First-principles data

atomic H adsorbed on bare θ-TaN(0001), ending in Ta (coverage 1.12 per nm²) was studied in vdW-DF2 (remark: the surface is metastable, as it has a lower form), where its shortest H(adsorbate)-Ta(surface) bond length equals 2.03 Å.